First-principles data

compound  case  functional  remark  result
a-SiO2 (4.1 OH/nm²)  reaction O-[C5H13O2Si]* + MoOCl4 → O-MoCl4(O[C5H13O2Si])* at a full inhibitor layer of trimethoxy(propyl)silane (bound by Si(nPr)(OMe)3 + H* → SiC5H13O2* + CH4O; 2.8 per nm²), less one molecule per cell,, 1.45 nm² cell, gas at 10 Pa  transition-state theory on r2SCAN+rVV10  not checked against measurements; an unconfirmed saddle; one patch of a glass that a learned potential made; the slab has a lower form; with estimated vibrations  log10(ν / s⁻¹) of the reaction out of the adsorbed state at 400 °C 11.8; common logarithm of the forward reaction rate coefficient (per second, from the adsorbed state) at 400 °C -6.8
bare Ru(0001) surface  reaction Ti(NMe2)4 → Ti(NMe2)3* + NMe2* (Ti(NMe2)4 = tetrakis(dimethylamido)titanium) at a full inhibitor layer of butanethiol (bound by BuSH → C4H9S* + ½ H2; 5.7 per nm²), 1.57 nm² cell, gas at 10 Pa  transition-state theory on r2SCAN+rVV10  not checked against measurements; a surface atom is drawn up, over an unknown barrier; from a constrained structure, not a true saddle; the top may be a constrained point on the way into the layer; with estimated vibrations  log10(ν / s⁻¹) of the reaction out of the adsorbed state at 250 °C 8.1; common logarithm of the forward reaction rate coefficient (per second, from the adsorbed state) at 250 °C -64.1
amorphous Si3N4 with surface densities of 4.3 NH2 and 4.3 NH per nm²  reaction N-H* + Mo(MeCp)(CO)2(NO) → N-Mo(CO)2(NO)* + MeCpH (Mo(MeCp)(CO)2(NO) = dicarbonyl(methylcyclopentadienyl)(nitrosyl)molybdenum) at a full inhibitor layer of acetic acid (bound by AcOH + NH2* → C2H3O2* + NH3; 4.3 per nm²), less one molecule per cell,, 1.16 nm² cell, gas at 10 Pa  transition-state theory on r2SCAN+rVV10  not checked against measurements; its edge-sharing tetrahedra may be unusually reactive; one patch of a glass that a learned potential made; the slab has a lower form; with estimated vibrations  log10(ν / s⁻¹) of the reaction out of the adsorbed state at 250 °C 11.7; common logarithm of the forward reaction rate coefficient (per second, from the adsorbed state) at 250 °C -9.2